rVV10 predicts that C3I6 (P-1) has a me* of 0.94 m_e.
SevenNet-l3i5 (machine-learned potential) predicts that PdPt4 (C2/m, No. 12) (uniaxial strain ε = -1% along [010]) has an E_strained − E_unstrained of 0.885 meV/atom and a σ (uniaxial, tension positive) of -1.856 GPa.
HSE06 hybrid DFT gives Nb6AgHg3 (Amm2, No. 38) a calculated bandgap energy of 0.00 eV.
r2SCAN meta-GGA predicts that CoPtSe4 (C2/m) has a calculated bandgap energy of 0.00 eV.